Computed values

Within PET-OMAD-S (machine-learned potential), Ag₄Mg₄SbAs₃ (P4̄3m) is found to have a ΔH_f of -0.22 eV atom⁻¹.

Mg₂GeO₄ (Fd3̄m) (+2.25% biaxial strain in the (001) plane, other dimensions held) was studied in r2SCAN, where its CBM effective mass equals 0.33 m_0.

CuLi₂As (P6₃/mmc) (on the lattice of Li2CuP) was studied in rSCAN, where its D(E) averaged from about 0.2 eV below to about 0.2 eV above E_F equals 0.083 states/eV per atom.

Within r2SCAN, zinc-blende GaP (at 1.5 GPa) is found to have a CBM effective mass of 0.32 m_0. In the lab, GaP (F-43m) shows an electron mass of 0.254 m_e (n-type, cyclotron mass, B along [100], pulsed-field cyclotron resonance).